Computed values

With r2SCAN+D3(BJ)-ATM, we obtain for Nb2SeS3 (Cm) (remark: doubtful: the cell and its end members may not have kept one structure) an alloy formation enthalpy from the R3m parent compounds NbSe2 and NbS2 of -5.460 meV/atom. With DFT-PBEsol, we obtain for LaNi4Sn (Cmmm) a bulk elastic modulus of 138 GPa. Calculations on AuCuBr6 (R-3) with DFT-r2SCAN (remark: without LO-TO splitting) yield a highest-frequency Γ mode without LO–TO splitting of 195 1/cm. Calculations on ScNiGe (P6_3mc) with DFT-r2SCAN yield a cell volume per atom of 15.5 Å^3/atom. With DFT-r2SCAN, we obtain for Tl3In2Cl2Br3 (Cm) (remark: doubtful) an effective mass of electrons of 0.32 mₑ. With BEEF-vdW, we obtain for CuAl (Pm-3m) ((001) in-plane biaxial strain of +2.4%, no out-of-plane cell relaxation) (remark: without LO-TO splitting) a highest-frequency Γ mode without LO–TO splitting of 217 1/cm. Calculations on MgCN2 (P6_3/mmc) (uniaxial [1-100] strain of -2.4%) with B3LYP yield a calculated direct band gap of 5.691 eV. Calculations on In2AlP2As (Cm) with PET-OMat-S (machine-learned potential) yield a Hill shear modulus of 33.31 GPa, a polycrystalline Young's modulus (Hill) of 84.67 GPa, a ν_VRH of 0.271, a Vickers hardness HV from an empirical formula of 5.030 GPa, a longitudinal sound velocity vl (polycrystalline) of 4.961 km/s and a S-wave velocity of the polycrystalline material of 2.781 km/s.